DFT results

According to LDA, WMoS2Se2 (Pm, no. 6) (remark: doubtful) has a conduction-band effective mass of 0.60 m0. At the PBEsol level, AlIn2Ga5As8 (I-4m2, no. 119) (remark: doubtful: the gap is so narrow that the bands may be inverted) shows a conduction-band effective mass of 0.02 m0. At the PBEsol level, CaAl2SnO6 (R-3, no. 148) shows a conduction-band effective mass of 0.43 m0. At the PBEsol level, Al3GaSbAs3 (R3m, no. 160) shows a conduction-band effective mass of 0.09 m0. At the PBE level, LuScTaNbO8 (P2, no. 3) shows a conduction-band effective mass of 2.92 m0. According to TPSS, Hf2ZrS6 (C2/m, no. 12) (remark: doubtful) has a conduction-band effective mass of 0.57 m0. At the r2SCAN level, In3AlGaN5 (Cm, no. 8) shows a conduction-band effective mass of 0.11 m0. At the rVV10 level, BiSbSe2Te (R3m, no. 160) shows a conduction-band effective mass of 0.11 m0.